Calculated properties

crystal  space group  system  method  remark  result
WNbS2Se2  No. 156  P-on-S substitution (PS) (next to 3 W), 1 of 8 replaced  GFN1-xTB (tight binding)  -  average DOS within approximately ±0.4 eV of the Fermi level 0.612 states/eV per atom
SnGeSi4  No. 8  -  PBEsol  -  average DOS within approximately ±0.4 eV of the Fermi level 0.047 states/eV per atom
PdPtGe  No. 8  -  r2SCAN  -  average DOS within approximately ±0.4 eV of the Fermi level 0.196 states/eV per atom
TaSnS2Se2  Pm  As substituting for S (next to 2 Sn and 1 Ta), 1 in 8  r2SCAN+D3(BJ)  -  average DOS within approximately ±0.4 eV of the Fermi level 0.265 states/eV per atom
NbMo3Se8  No. 187  -  r2SCAN+D3(BJ)-ATM  -  average DOS within approximately ±0.4 eV of the Fermi level 0.207 states/eV per atom
TaTi3N4  No. 164  neutral Ta-site vacancy (VTa), 32 atoms/cell  PBE  -  average DOS within approximately ±0.4 eV of the Fermi level 0.595 states/eV per atom
Ti3V2Si3  No. 193  neutral vanadium-site vacancy (v_V), 32 atoms/cell  LDA  -  average DOS within approximately ±0.4 eV of the Fermi level 0.665 states/eV per atom
D019 MgCd3  No. 194  Pb-on-Cd substitution (PbCd), 1 of 18 replaced  AM05  doubtful  average DOS within approximately ±0.4 eV of the Fermi level 0.315 states/eV per atom
W2B  I4/mcm  Re substituting for W, under -2% of biaxial strain in the (001) plane, 25% Re  PBEsol  -  average DOS within approximately ±0.4 eV of the Fermi level 0.566 states/eV per atom
MnFeNi2  P4/mmm  Co substituting for Mn, 25% Co  PBE  doubtful  average DOS within approximately ±0.4 eV of the Fermi level 0.997 states/eV per atom; spin polarization ratio near the Fermi energy -25.77 %; largest on-site spin moment 3.308 μ_B
AuGa8Sb  No. 5  neutral antisite Sb on the Ga sublattice (SbGa) (7-fold site), 30 atoms/cell  PBE  -  average DOS within approximately ±0.4 eV of the Fermi level 0.402 states/eV per atom
TaRuN  No. 129  neutral Ta-site vacancy (VTa), 24 atoms/cell  LAK  -  average DOS within approximately ±0.4 eV of the Fermi level 0.548 states/eV per atom
TaWSi4  No. 65  Nb-on-Ta substitution (NbTa), 1 of 6 replaced  PBEsol  -  average DOS within approximately ±0.4 eV of the Fermi level 0.253 states/eV per atom
HfZrN2  No. 123  C-on-N substitution (CN) (next to 2 Hf and 4 Zr), +1% biaxial strain in the (001) plane, 1/16 doping  r2SCAN  -  average DOS within approximately ±0.4 eV of the Fermi level 0.295 states/eV per atom
TiVCu3In3  No. 99  neutral vanadium-site vacancy (v_V), 32 atoms/cell  SCAN  -  average DOS within approximately ±0.4 eV of the Fermi level 0.521 states/eV per atom; spin polarization ratio near the Fermi energy 2.71 %; total spin magnetic moment of the cell 6.901 μ_B; largest on-site spin moment 2.099 μ_B
Mg5Au  No. 155  Ag-on-Au substitution (AgAu), 1 of 4 replaced  PBEsol  doubtful  average DOS within approximately ±0.4 eV of the Fermi level 0.342 states/eV per atom
Mn6FeCu  No. 200  -  PW91  doubtful  average DOS within approximately ±0.4 eV of the Fermi level 1.453 states/eV per atom
MnNiSeTe  No. 156  P-on-Te substitution (PTe), 11.1% P-doped  PBE  -  average DOS within approximately ±0.4 eV of the Fermi level 0.585 states/eV per atom; spin polarization ratio near the Fermi energy 16.06 %; total spin magnetic moment of the cell 27.62 μ_B; largest on-site spin moment 3.683 μ_B
TaNbVN3  No. 146  Bi-on-Ta substitution (Bi_Ta), 1 of 4 replaced  PBE  -  average DOS within approximately ±0.4 eV of the Fermi level 0.203 states/eV per atom
rock-salt zirconium mononitride  -  C-on-N substitution (CN), 6.25% C-doped  PBE  -  average DOS within approximately ±0.4 eV of the Fermi level 0.321 states/eV per atom
NbMoAs2  P-3m1  neutral As-on-Nb antisite (site 2 of 2), 32-atom cell  TPSS  -  average DOS within approximately ±0.4 eV of the Fermi level 0.476 states/eV per atom
Pt2SSe3  P3m1  I substituting for Se (site 3 of 3), 8.33% I  LDA  -  average DOS within approximately ±0.4 eV of the Fermi level 0.308 states/eV per atom
Li2AgAl  No. 216  -  r2SCAN  -  average DOS within approximately ±0.4 eV of the Fermi level 0.314 states/eV per atom
Pt2Pd2GeSi  No. 8  -  PBEsol  -  average DOS within approximately ±0.4 eV of the Fermi level 0.301 states/eV per atom